DFT results

KMgBe2F8 [P-1] was studied in r2SCAN, where its depth of the opposite-spin valence-band top below the VBM equals 0.03 eV. NaHAt [P-1] was studied in r²SCAN+rVV10, where its electron effective mass m* equals 0.55 m₀. Within r2SCAN, Ba2InRhO6 [Fm-3m] is found to have a R at λ = 450 nm of 17 %, a R at λ = 550 nm of 19 %, a R at λ = 633 nm of 23 % and a R at λ = 650 nm of 24 %. CaPt2Sc [P4/mmm] was studied in r2SCAN, where its Im ε_inter at ħω = 0.5 eV equals 37, its Im ε_inter at ħω = 0.75 eV equals 26, its Im ε_inter at ħω = 1 eV equals 27, its Im ε_inter at ħω = 1.25 eV equals 26, its Im ε_inter at ħω = 1.5 eV equals 16 and its Im ε_inter at ħω = 2 eV equals 8.3.